DFT results

Q: What does PBEsol give for a neutral Cs vacancy in Cs2TeI4 (space group I4/mmm) (28-atom cell)?
A: The net spin magnetisation per cell is 1 μ_B and the largest single-site spin moment (m$_{max}$) is 0.106 μ_B.

Q: What does r2SCAN+rVV10 give for TiTa2Ru5Al2 (space group P4/mmm)?
A: The density of states N(E) averaged over approximately E$_F$ ± 0.2 eV is 0.271 states/eV per atom.